{"formula": "W2Si3Ge", "sg": "#38", "case": "+2.4% biaxial strain in the (001) plane", "xc": "rSCAN", "electronic DOS in a window of about ±0.2 eV centered on the Fermi energy [states/eV per atom]": 0.095}
{"formula": "RhPt2", "sg": "#164", "xc": "DFT-PBE", "electronic DOS in a window of about ±0.2 eV centered on the Fermi energy [states/eV per atom]": 1.927, "average v_F [10⁵ m/s]": 3.527}
{"formula": "CdCu2", "sg": "#139", "xc": "DFT-PBEsol", "electronic DOS in a window of about ±0.2 eV centered on the Fermi energy [states/eV per atom]": 0.295}
{"formula": "AlInAs2", "sg": "#123", "xc": "SCAN", "electronic DOS in a window of about ±0.2 eV centered on the Fermi energy [states/eV per atom]": 0.333, "average v_F [10⁵ m/s]": 9.916}
{"formula": "TiNiSi4", "sg": "#123", "case": "on the lattice of CoNiSi4", "xc": "DFT-PBEsol", "electronic DOS in a window of about ±0.2 eV centered on the Fermi energy [states/eV per atom]": 0.371, "ħω_p (directional average) [eV]": 4.716, "Drude plasma frequency for light polarized in the basal plane [eV]": 4.032, "free-carrier plasma energy in the c direction [eV]": 5.848, "direction-averaged resistivity scaling figure of merit (ρ_0λ) [10⁻¹⁶ Ω m²]": 13.55, "basal-plane resistivity scaling figure of merit (ρ_0λ) [10⁻¹⁶ Ω m²]": 18.53}
{"formula": "SnZrBi2Br2", "case": "nanosheet", "xc": "DFT-PBEsol", "remark": "doubtful", "electronic DOS in a window of about ±0.2 eV centered on the Fermi energy [states/eV per atom]": 0.464}
{"formula": "La6CdInC2", "sg": "#123", "case": "+0.8% biaxial strain in the (110) plane", "xc": "DFT-PBE", "electronic DOS in a window of about ±0.2 eV centered on the Fermi energy [states/eV per atom]": 0.931}
{"formula": "TbYNi4", "sg": "#216", "case": "+1% biaxial strain in the (001) plane", "xc": "DFT-PBEsol", "electronic DOS in a window of about ±0.2 eV centered on the Fermi energy [states/eV per atom]": 1.730, "spin polarization near the Fermi level [%]": -72.24, "maximum local spin moment [μ_B]": 5.780, "strain energy per atom [meV/atom]": 1.458, "mean biaxial stress (tension positive) [GPa]": 1.686}
{"formula": "WReS2Te2", "sg": "#187", "case": "at 6 GPa", "xc": "PBE+D3(BJ)", "electronic DOS in a window of about ±0.2 eV centered on the Fermi energy [states/eV per atom]": 0.353}
{"formula": "CuSn3O4", "sg": "#99", "case": "+1.6% biaxial strain in the (001) plane", "xc": "DFT (LDA)", "electronic DOS in a window of about ±0.2 eV centered on the Fermi energy [states/eV per atom]": 0.234}
{"formula": "RhCo", "sg": "#187", "case": "+2.4% biaxial strain in the (10-10) plane", "xc": "DFT-PBEsol", "electronic DOS in a window of about ±0.2 eV centered on the Fermi energy [states/eV per atom]": 1.155, "average v_F [10⁵ m/s]": 3.482, "spin polarization near the Fermi level [%]": -16.98, "maximum local spin moment [μ_B]": 1.946, "strain energy per atom [meV/atom]": 19.30, "mean biaxial stress (tension positive) [GPa]": 10.24}
{"formula": "TaSSe", "sg": "#186", "xc": "PBE+D3(BJ)", "electronic DOS in a window of about ±0.2 eV centered on the Fermi energy [states/eV per atom]": 0.794, "Voigt–Reuss–Hill shear modulus [GPa]": 28.20, "Young's modulus (Voigt–Reuss–Hill average) [GPa]": 72.25, "elastic stiffness coefficient c11 [GPa]": 180.8, "elastic stiffness coefficient c12 [GPa]": 59.45, "elastic stiffness coefficient c13 [GPa]": 7.39}
{"formula": "Cu2MgHfSe4", "sg": "#164", "xc": "DFT-PBEsol", "electronic DOS in a window of about ±0.2 eV centered on the Fermi energy [states/eV per atom]": 0.453}
{"formula": "ScNbCS", "sg": "#160", "case": "-2.4% uniaxial strain along [0001]", "xc": "DFT-PBEsol", "electronic DOS in a window of about ±0.2 eV centered on the Fermi energy [states/eV per atom]": 0.298, "average v_F [10⁵ m/s]": 3.517, "strain energy per atom [meV/atom]": 6.379, "uniaxial normal stress (compression negative) [GPa]": -5.564}
{"formula": "AuIn4", "sg": "Ccce", "case": "+4.5% shear strain between [001] and [010]", "xc": "DFT-PBEsol", "electronic DOS in a window of about ±0.2 eV centered on the Fermi energy [states/eV per atom]": 0.381, "strain energy per atom [meV/atom]": 0.810, "shearing stress [GPa]": 0.229}
{"formula": "HfZr2TiSi4", "sg": "#25", "xc": "DFT-r2SCAN", "electronic DOS in a window of about ±0.2 eV centered on the Fermi energy [states/eV per atom]": 0.393}